Simulation summary

HSE06-D3//r²SCAN+rVV10 gives GaCl3 adsorbed at the fluorinated (-111) face of monoclinic HfO2, 18.3 F per square nanometre (molecular adsorption, coverage 0.76 nm⁻²) (remark: not checked against measurements; counts from the monomer, though the vapour can be largely dimers; the surface is metastable, as it has a lower form; a bond of the surface opens) an adsorption energy (negative if bound) of -1.09 eV. scalar-relativistic PBE0 predicts that an isolated pair of neutral As and Re atoms (lowest electronic state found, relative to the separate atoms) (remark: not checked against measurements; lacks spin-orbit coupling, which matters here) has an interaction energy (1 Å apart) of 188.9 eV, an interaction energy (1.1 Å apart) of 119.5 eV, an interaction energy (1.2 Å apart) of 76.65 eV, an interaction energy (1.3 Å apart) of 48.78 eV, an interaction energy (1.4 Å apart) of 30.24 eV and an interaction energy (1.5 Å apart) of 17.55 eV. scalar-relativistic r²SCAN gives the krypton–lead neutral-atom pair in isolation (most stable electronic state found, plus sign indicates excess positive charge on the Pb side) a dipole moment (2.4 Å apart) of -2.68 D, a dipole moment (2.6 Å apart) of -2.13 D, a dipole moment (2.8 Å apart) of -1.66 D, a dipole moment (3 Å apart) of -1.28 D and a dipole moment (3.25 Å apart) of -0.90 D. r²SCAN+rVV10 gives a Si atom (bonded to 3 H, and to 3 Cu of the surface) of intact adsorbed Si2H6 on adsorbate-free Cu (111) facet (adsorbate coverage of 1.14 per nm²) (remark: partly dissociated, with a bond stretched by over 18%; at best metastable, as a reacted form is lower) a shortest bond length Si-H of 1.49 Å, a longest bond length Si-H of 1.61 Å, a shortest bond length Si-Cu (to the surface) of 2.30 Å, a longest bond length Si-Cu (to the surface) of 2.42 Å and a height above the adsorbate-free surface's top heavy atom of 1.9 Å. HSE06 (partly with r²SCAN force constants) + T-matrix and Boltzmann transport predicts that hafnium on the silicon site in beta-Si3N4 (#176) (defect charge q = 0, orientation-averaged) (remark: the same calculation in r2SCAN missed its lab check; rough, as it's largely extrapolated to long waves; this method makes the pure crystal's conductivity far too high) has a lattice thermal conductivity at 300 K (1e21 defects/cm³) of 16.4 W/(m K). r2SCAN predicts that an O atom (bonded to 1 Ga and 2 Zn; to 1 In, 1 Ga and 2 Zn without the defect; 3.31 Å from the defect) at interstitial H (charge -1; as a hydroxyl; nearest metals In at 2.5 Å, In at 2.5 Å, In at 2.6 Å, Zn at 2.9 Å and Ga at 3.1 Å) in amorphous InGaZnO4 (a-InGaZnO4) (remark: such values missed their lab check; a learned potential made the glass; metals trap two of the electrons, and in HSE06 such forms are almost never as stable as charge +1; includes a lasting rearrangement of the glass) has a quadrupole coupling C_Q of ¹⁷O of -3.85 MHz and a field-gradient asymmetry η of 0.61. transition-state theory on rev-vdW-DF2//r²SCAN+rVV10 predicts that the reaction O-H* + Ru(acac)3 → O-Ru(acac)2* + Hacac (Ru(acac)3 = tris(acetylacetonato)ruthenium) on Mo native oxide, modeled as a-MoO3 with 4.1 OH/nm² (lateral cell area 1.46 nm², under 10 Pa of gas) (remark: this method missed its lab check on sticking probabilities; an electron probably moves on adsorption; an upper limit; from a constrained structure, not a true saddle; one patch of a glass that a learned potential made; the adsorbed molecule is an ion; with estimated vibrations) has a log10 of the net rate per site in s⁻¹, ignoring competing reactions (150 °C) of -0.6, a log10 of the net rate per site in s⁻¹, ignoring competing reactions (250 °C) of -0.7, a log10 of the net rate per site in s⁻¹, ignoring competing reactions (350 °C) of -1.5 and a log10 of the net rate per site in s⁻¹, ignoring competing reactions (450 °C) of -2.0. HSE06 on r²SCAN geometries gives an O atom (bonded to 3 In; 3.82 Å from the defect) at an O vacancy holding two H (charge +2; as one H on metal and a hydroxyl; the missing O was bonded to 3 In and 1 Zn; nearest metals In at 1.9 Å, In at 2.3 Å, Zn at 2.6 Å, In at 2.8 Å and In at 3.4 Å) in amorphous In-Ga-Zn oxide (In:Ga:Zn = 10:1:1) (remark: such values missed their lab check; a learned potential made the glass; the sign means little, as η is near 1) a quadrupole coupling C_Q of ¹⁷O of 4.65 MHz. PBEsol gives the open step along [1-100] on the (0001) surface of Co (#194) (non-reconstructed (11-26) vicinal with single-height steps separating terraces of width 3.7 Å, per-step average over the alternating pair) a lowering of the step energy by relaxation (per period) of 89 meV, a number of missing neighbours per period (within 2.92 Å, beyond the terraces') of 4, a step period of 4.25 Å and a step height of 1.98 Å. ωB97X-D3(BJ) gives gaseous MoCp2Me2⁺ (doublet, cation of: bis(cyclopentadienyl)dimethylmolybdenum) a Hirshfeld spin population on each methyl ligand of 0.03. r2SCAN gives the beryllium-vacancy pair (Be_Al–V_Al) in wurtzite AlN (total spin moment of 1 μB in the +1 charge state and 0 μB in the 0 charge state, with a metastable structure in the 0 charge state) (remark: the same atoms are lower as another defect) a mass-weighted displacement ΔQ between the charge states (+1/0) of 0.98 amu^½ Å and a largest displacement of an atom between the charge states (+1/0) of 0.09 Å. r²SCAN+rVV10 on rev-vdW-DF2 geometries predicts that an ordered monolayer of the phosphonic acid C11H26NO3P (R-PO(OH)2 → RPO3H* + ½ H2, R = 11-aminoundecyl) on Ru(0001) (clean surface) (remark: this kind of calculation missed its lab check) has a packing density with the lowest energy per molecule (out of 3.17, 3.97 and 4.54) of 4.54 molecules/nm². PBEsol ΔSCF on r²SCAN+rVV10 geometries gives a C atom (in C2H6N; bonded to 3 H and N, and to La of the surface) of the adsorbed product of the step SiMe3(NMe2) → SiMe3* + NMe2* on adsorbate-free hexagonal La2O3(0001) (adsorbate coverage of 0.83 per nm²) (remark: not checked against measurements; the product may have lower forms; a little less sure, as it converged slowly) a core-level C 1s binding-energy shift (relative to C bonded to 3 H and N in gaseous SiMe3(NMe2)) of -0.90 eV. B2GP-PLYP-D3(BJ)//ωB97X-D3(BJ) predicts that dissociative electron attachment to gas-phase Si(SiCl3)Cl2 producing SiCl2⁻ and SiCl3 (remark: not checked against measurements) has a thermochemical threshold energy at 0 K of 0.44 eV. LDA gives t-Hf0.5Zr0.5O2 (space group P42/nmc) co-doped with 3.12% Al and 3.12% Ga on cation sites plus 1.56% compensating V_O per O site (no applied stress, one SQS realization with cell contents Hf15Zr15AlGaO63) (remark: the same calculation in r2SCAN+rVV10 missed its lab check) an energy relative to the polar Pca21 phase of -0.1 meV per formula unit. B3LYP-D4/C-PCM gives the first transition state in the aqueous cleavage of the Si-N bond of Si(NHSiH3)2F-NHSiH3 (a cluster model of silicon nitride) by HO2⁻ (keeping its O-O bond) (3 further explicit waters, etchant at 1 mol/L, associative path; at this point: Si-O forms) a Si-N distance (bond to the leaving group) of 1.700 Å, a magnitude of the imaginary frequency of 36 cm-1, a Si-O distance (forming bond) of 2.918 Å and an angle between the forming bond and the bond to the leaving group of 73 degrees. LC-ωPBE predicts that a •N=Si2 center near the Si3N4 interface with polar GaN surfaces (3.3 Å into the amorphous Si3N4 from interface 2, the N face, (000-1), of GaN against Si3N4, total charge 0, reaction: N• + H2 → N-H + H) (remark: one path at one site in one model; the released atom ends up bonded, not free; not checked against measurements) has an energy of the initial state relative to the neutral dangling bond alone and H2 in the gas of 0.32 eV and a reaction energy from separated reactants to separated products of -0.05 eV. r2SCAN predicts that the fluorine-sodium pair (F_O–Na_Zn) in B4 ZnO (defect charge of 0) has a Bader charge of O (mean over 2 atoms 3.7 Å from the defect's centre) of -1.27 e, a Bader charge of O (mean over 2 atoms 4.0 Å from the defect's centre) of -1.27 e and a Bader charge of Zn (mean over 2 atoms 4.2 Å from the defect's centre) of 1.27 e. RPA+rSE@PBEsol//r²SCAN+rVV10 gives SiH4 on the clean rutile TiO2(110) surface (molecular adsorption, coverage 0.87 nm⁻²) (remark: not checked against measurements; depends on the slab's thickness; at best metastable, as a reacted form is lower in r2SCAN+rVV10) an adsorption energy (negative if bound) of -0.55 eV. rev-vdW-DF2 predicts that one Rh atom on free-standing monolayer 1H-TaS2 with O in place of one S of the upper face (remark: not checked against measurements; a trap on the path costs more to leave) has a barrier to pass through the sheet from where it lands (from above) of 1.99 eV and a barrier to pass through the sheet from where it lands (from below) of 2.57 eV. LDA on r²SCAN geometries predicts that the I2 stacking fault on (0001) in Hf (#194) (3% tensile strain normal to the plane, including the work done against the constant normal stress) (remark: not checked against measurements) has a fault energy of 303 mJ/m². HSE06 gives the Cl dopant at the O site of amorphous In-Ga-O with cation ratio In:Ga = 1:5 (O site initially coordinated by four Ga (1.89, 1.93, 2.06, 2.28 Å), Fermi level at the CBM, chemical potentials from ½Cl2 and ½O2) (remark: a learned potential made the glass; not checked against measurements; one site in one model; includes a lasting rearrangement of the glass; a lower form of another sort isn't counted) a formation energy (charge +1) of 2.00 eV. r2SCAN predicts that a Zn atom (bonded to 4 O; 2.57 Å from the defect) at interstitial H (charge -1; as a hydroxyl; nearest metals Zn at 2.5 Å, Zn at 2.6 Å, Zn at 2.6 Å, In at 2.9 Å and In at 2.9 Å) in In-Ga-Zn oxide (amorphous, 5:1:3 metal atomic ratio) (remark: such values missed their lab check; a learned potential made the glass; metals trap two of the electrons, and in HSE06 such forms are almost never as stable as charge +1; includes a lasting rearrangement of the glass) has a quadrupole coupling C_Q of ⁶⁷Zn of -18.7 MHz and a field-gradient asymmetry η of 0.67. r²SCAN ΔSCF on r²SCAN+rVV10 geometries gives a C atom (in C4H11NSi; bonded to 3 H and Si) of the adsorbed product of the step O-SiMe2(NMe2)* + H → O-SiMe(NMe2)(CH2)* + H2 (earlier: SiMe2(NMe2)2 binds at O-H and loses NMe2 as HNMe2) on (101) surface of α-cristobalite SiO2 with a single-silanol density of 4.9 nm⁻² (adsorbate coverage of 0.61 per nm²) (remark: not checked against measurements; the product may have lower forms) a core-level C 1s binding-energy shift (relative to C bonded to 3 H and Si in gaseous SiMe2(NMe2)2) of 0.38 eV, an initial-state part of the C 1s shift (relative to C bonded to 3 H and Si in gaseous SiMe2(NMe2)2) of 0.92 eV and a final-state (screening) part of the C 1s shift (relative to C bonded to 3 H and Si in gaseous SiMe2(NMe2)2) of -0.54 eV.